First-principles data

crystal & symmetry & functional & calculated band-gap energy [eV] & experiment \\
\hline
Ag2CuTaTe4 & P-42m & HSE & 1.8 & - \\
painite (CaAl$_{9}$ZrO$_{15}$(BO$_{3}$)) & - & HSE & 6.7 & - \\
titanium niobium carbide Ti$_{5}$NbC$_{5}$ & #8 & r²SCAN & 0.0 & - \\
KAu$_{4}$Sn$_{6}$ intermetallic & #70 & r²SCAN & 0.0 & - \\
strontium aluminum selenide SrAl$_{2}$Se$_{4}$ & #66 & G0W0 with spin-orbit coupling & 4.7 & - \\
Li$_{3}$YBi$_{2}$ intermetallic & #164 & rev-vdW-DF2 & 0.0 & - \\
NaSi$_{2}$N$_{3}$ & #36 & HSE & 5.8 & - \\
potassium yttrium sulfide KY$_{5}$S$_{8}$ & #12 & HSE & 3.1 & - \\
copper magnesium aluminum selenide CuMg$_{2}$AlSe$_{4}$ & #121 & HSE & 2.7 & - \\
FeAl$_{6}$ intermetallic & #63 & OFR2 & 0.0 & - \\
delta-Y$_{2}$S$_{3}$ & - & HSE & 2.4 & band gap = 2.58 eV (monoclinic) \\
CsBrF6 & R-3 & HSE & 5.3 & - \\